DFT results

crystal & space group & system & theory & remark & ΔH$_{f}$ [eV/atom] & lab value \\
\hline
Bi$_{4}$Sb$_{2}$Te$_{9}$ & - & nanosheet & PET-OMAD-S (machine-learned potential) & - & -0.17 & - \\
Nb$_{6}$SrBaO$_{12}$ & R3m & - & DFT (PBEsol) & - & -2.30 & - \\
In$_{3}$PAsSb & Cm & - & r2SCAN meta-GGA & - & -0.31 & - \\
Sn$_{2}$HfS$_{2}$Se$_{4}$ & Cm & - & r²SCAN+rVV10 & doubtful: it includes the strain energy of another functional's geometry & -0.82 & - \\
GaAgBeS$_{3}$ & P-1 & - & DFT-LDA & - & -0.65 & - \\
Sn$_{2}$Ge$_{4}$Te$_{3}$Se$_{3}$ & Cm & - & DFT (PBEsol) & - & -0.21 & - \\
α-GeSe & - & - & DFT-LDA & doubtful: it includes the strain energy of another functional's geometry & -0.21 & formation enthalpy = -50.3 kJ/mol, or -0.26066 eV/atom (298.15 K) \\
NbTaHfN$_{3}$ & Cm & - & DFT (PBE) & - & -1.30 & - \\